| crystal | case | theory | remark | result |
|---|---|---|---|---|
| a-Al₂O₃ slab with 7.2 surface OH per nm² | reaction SiHCl3 → SiHCl2* + Cl*, 1.11 nm² cell, gas at 10 Pa | transition-state theory on r2SCAN+rVV10 | this method missed its lab check on sticking probabilities; includes a surface proton's move; one patch of a glass that a learned potential made; other bonds change too; the slab has a lower form; with estimated vibrations | log10(ν / s⁻¹) of the reaction out of the adsorbed state at 250 °C 12.9; lg(k/s⁻¹) for the reaction starting from the adsorbed state, 250 °C 11.2 |
| bare (0001) face of ruthenium | reaction [C2H3O2]* + HfCp(NMe2)3 → NMe2* + [C2H3O2]Hf(C5H5)(NMe2)2* (HfCp(NMe2)3 = (cyclopentadienyl)tris(dimethylamido)hafnium) at a full inhibitor layer of acetic acid (bound by AcOH → C2H3O2* + ½ H2; 7.6 per nm²), 1.57 nm² cell, gas at 10 Pa | transition-state theory on r2SCAN+rVV10 | not checked against measurements; from a constrained structure, not a true saddle; with estimated vibrations | log10(ν / s⁻¹) of the reaction out of the adsorbed state at 250 °C 8.4; lg(k/s⁻¹) for the reaction starting from the adsorbed state, 250 °C -42.6 |
| bare (110) face of molybdenum | reaction TaCl5 → TaCl4* + Cl* at a full inhibitor layer of aniline (bound by aniline → C6H6N* + ½ H2; 2.6 per nm²), less one molecule per cell,, 1.54 nm² cell, gas at 10 Pa | transition-state theory on r2SCAN+rVV10 | not checked against measurements; with estimated vibrations | log10(ν / s⁻¹) of the reaction out of the adsorbed state at 400 °C 13.2; lg(k/s⁻¹) for the reaction starting from the adsorbed state, 400 °C 7.4 |
| bare TiN(100) | reaction [C4H9S]* + Zr(NMe2)4 → NMe2* + [C4H9S]Zr(NMe2)3 (Zr(NMe2)4 = tetrakis(dimethylamido)zirconium) at a full inhibitor layer of butanethiol (bound by BuSH → C4H9S* + ½ H2; 5.6 per nm²), 1.78 nm² cell, gas at 10 Pa | transition-state theory on r2SCAN+rVV10 | not checked against measurements; from a constrained structure, not a true saddle; the reference layer relaxed to a lower form; with estimated vibrations | log10(ν / s⁻¹) of the reaction out of the adsorbed state at 250 °C 7.4; lg(k/s⁻¹) for the reaction starting from the adsorbed state, 250 °C -51.1 |
| a-SiO₂ slab with 4.1 surface OH per nm² | reaction APTES → C9H22NO3Si* + H* (by N-H scission, opening one of the surface's Si-O bonds; APTES = (3-aminopropyl)triethoxysilane), 1.45 nm² cell, gas at 10 Pa | transition-state theory on r2SCAN+rVV10 | this method missed its lab check on sticking probabilities; a lower path may exist; one patch of a glass that a learned potential made; the slab has a lower form; with estimated vibrations | log10(ν / s⁻¹) of the reaction out of the adsorbed state at 250 °C 12.9; lg(k/s⁻¹) for the reaction starting from the adsorbed state, 250 °C 1.4 |
| bare (110) face of tungsten | reaction HfCl4 → HfCl3* + Cl* at a full inhibitor layer of (dimethylamino)trimethylsilane (bound by SiMe3(NMe2) → SiC5H14N* + ½ H2; 2.0 per nm²), 1.48 nm² cell, gas at 10 Pa | transition-state theory on r2SCAN+rVV10 | not checked against measurements; from a constrained structure, not a true saddle; the inhibitors move aside, over an unknown barrier; the rate leaves out the wait in a deeper state, so may be far too fast; the top may be a constrained point on the way into the layer; with estimated vibrations | log10(ν / s⁻¹) of the reaction out of the adsorbed state at 250 °C 12.1; lg(k/s⁻¹) for the reaction starting from the adsorbed state, 250 °C 9.5 |
| a-HfO₂ slab with 6.7 surface OH per nm² | reaction [I]* + HfCp(NMe2)3 → NMe2* + [I]Hf(C5H5)(NMe2)2 (HfCp(NMe2)3 = (cyclopentadienyl)tris(dimethylamido)hafnium) at a full inhibitor layer of iodoethane (bound by EtI → C2H5* + I*; 1.7 per nm²), less one molecule per cell,, 1.19 nm² cell, gas at 10 Pa | transition-state theory on r2SCAN+rVV10 | not checked against measurements; one patch of a glass that a learned potential made; with estimated vibrations | log10(ν / s⁻¹) of the reaction out of the adsorbed state at 250 °C 11.8; lg(k/s⁻¹) for the reaction starting from the adsorbed state, 250 °C -4.0 |
| Mo native oxide, modeled as a-MoO₃ with 4.1 OH/nm² | reaction Ru(tmm)(CO)3 → Ru(tmm)(CO)2* + CO (Ru(tmm)(CO)3 = tricarbonyl(trimethylenemethane)ruthenium) at a full inhibitor layer of (dimethylamino)trimethylsilane (bound by SiMe3(NMe2) + H* → SiC3H9* + C2H7N; 2.7 per nm²), less one molecule per cell,, 1.46 nm² cell, gas at 10 Pa | transition-state theory on r2SCAN+rVV10 | not checked against measurements; a structure isn't fully relaxed; from a constrained structure, not a true saddle; one patch of a glass that a learned potential made; with estimated vibrations | log10(ν / s⁻¹) of the reaction out of the adsorbed state at 250 °C 13.5; lg(k/s⁻¹) for the reaction starting from the adsorbed state, 250 °C -4.9 |
| bare Cu(111) | reaction [C11H19O2]* + Hf(NMe2)4 → NMe2* + [C11H19O2]Hf(NMe2)3* (Hf(NMe2)4 = tetrakis(dimethylamido)hafnium) at a full inhibitor layer of 2,2,6,6-tetramethyl-3,5-heptanedione (enol) (bound by Hthd → C11H19O2* + ½ H2; 1.3 per nm²), 1.48 nm² cell, gas at 10 Pa | transition-state theory on r2SCAN+rVV10 | not checked against measurements; an unconfirmed saddle; with estimated vibrations | log10(ν / s⁻¹) of the reaction out of the adsorbed state at 250 °C 9.9; lg(k/s⁻¹) for the reaction starting from the adsorbed state, 250 °C 12.0; log10(forward TOF / s⁻¹) at 250 °C, without the back reaction 4.1 |
| non-crystalline Si₃N₄ with 4.3 surface NH₂ and 4.3 surface NH per square nanometer | reaction [C2H3O2]* + Hf(NO3)4 → NO3* + [C2H3O2]Hf(NO3)3 at a full inhibitor layer of acetic acid (bound by AcOH + NH2* → C2H3O2* + NH3; 4.3 per nm²), less one molecule per cell,, 1.16 nm² cell, gas at 10 Pa | transition-state theory on r2SCAN+rVV10 | not checked against measurements; from a constrained structure, not a true saddle; its edge-sharing tetrahedra may be unusually reactive; one patch of a glass that a learned potential made; the slab has a lower form; with estimated vibrations | log10(ν / s⁻¹) of the reaction out of the adsorbed state at 250 °C 13.1; lg(k/s⁻¹) for the reaction starting from the adsorbed state, 250 °C -8.5 |
| amorphous Ta2O5 with 4.7 OH per nm² | reaction Hf(NMe2)4 → Hf(NMe2)3* + NMe2* (Hf(NMe2)4 = tetrakis(dimethylamido)hafnium), 1.27 nm² cell, gas at 10 Pa | transition-state theory on r2SCAN+rVV10 | this method missed its lab check on sticking probabilities; crowded by its periodic images; one patch of a glass that a learned potential made; the slab has a lower form; with estimated vibrations | log10(ν / s⁻¹) of the reaction out of the adsorbed state at 250 °C 12.2; lg(k/s⁻¹) for the reaction starting from the adsorbed state, 250 °C 7.7 |
| amorphous TiO2 with 4.1 OH per nm², carrying the product of Ru(dmbd)(CO)3 → Ru(dmbd)(CO)2* + CO | reaction Ru(dmbd)(CO)2* + H2 → Ru(dmbd)(CO)(H2)* + CO, 1.46 nm² cell, gas at 10 Pa | transition-state theory on r2SCAN+rVV10 | not checked against measurements; one patch of a glass that a learned potential made; the ligand could probably leave far faster unaided; with estimated vibrations | log10(ν / s⁻¹) of the reaction out of the adsorbed state at 250 °C 14.2; lg(k/s⁻¹) for the reaction starting from the adsorbed state, 250 °C -3.7 |
| Si(100)(2×1) saturated with one NH₂/H pair per dimer (all NH₂ on one side of the row) | reaction Si-H* + SiMe3(NMe2) → Si-NMe2* + SiHMe3 (SiMe3(NMe2) = (dimethylamino)trimethylsilane), 1.18 nm² cell, gas at 10 Pa | transition-state theory on r2SCAN+rVV10 | this method missed its lab check on sticking probabilities; a higher saddle may lie on the way; an unconfirmed saddle; from a constrained structure, not a true saddle; with estimated vibrations | log10(ν / s⁻¹) of the reaction out of the adsorbed state at 250 °C 9.5; lg(k/s⁻¹) for the reaction starting from the adsorbed state, 250 °C -4.9 |
| hydroxylated monoclinic ZrO2(-111), with 4.5 bridging OH per nm² | reaction O-H* + Ru(tmm)(CO)3 → O-Ru(CO)3(tmm·H)* (Ru(tmm)(CO)3 = tricarbonyl(trimethylenemethane)ruthenium) at a full inhibitor layer of butylphosphonic acid (bound by BuPO3H2 + OH* → PC4H10O3* + H2O; 4.5 per nm²), less one molecule per cell,, 1.33 nm² cell, gas at 10 Pa | transition-state theory on r2SCAN+rVV10 | not checked against measurements; a higher saddle may lie on the way; from a constrained structure, not a true saddle; the reference layer relaxed to a lower form; the true top may be higher; with estimated vibrations | log10(ν / s⁻¹) of the reaction out of the adsorbed state at 250 °C 13.2; lg(k/s⁻¹) for the reaction starting from the adsorbed state, 250 °C -16.6 |